First-principles data

Within r2SCAN molecular dynamics, the recoil ejection of SiH from the surface of initially clean Si(100)-p(2×2) (asymmetric dimers) with 3.4 H/nm² added (kick along the outward normal to the group SiH as a whole, which has 3 Si-Si bonds to the surface and whose Si lies 1.39 Å below the highest atom, 1.18 nm² cell at 0 K, one trajectory after a recoil of 9.649 eV) is found to have a rise of the SiH (at 76.25 fs) of 3.52 Å, a rise of the SiH (at 94.46 fs) of 4.01 Å and a rise of the SiH (at 115.8 fs) of 4.51 Å.